- Al₅Co₂Th(001) surface (space group Immm), non-spin-polarized: DFT-r2SCAN work function Φ 3.68 eV